crystal; space group; case; method; result
NiPt2FeSi2; #166; -; PBE; "density of states within about 0.2 eV of the Fermi level 0.519 states/eV per atom; spin polarisation near the Fermi level -33.95 %; largest spin moment on one atom 2.880 μB"
Pd3Ti3GeSi2; #189; at 12 GPa; PBE; density of states within about 0.2 eV of the Fermi level 0.501 states/eV per atom
HfTaCN; R3m; on the lattice of HfZrCN; PBE; "density of states within about 0.2 eV of the Fermi level 0.324 states/eV per atom; mean Fermi velocity 6.981 10⁵ m/s"
Hf2P3I3; #6; -; PBE+D3(BJ); density of states within about 0.2 eV of the Fermi level 0.197 states/eV per atom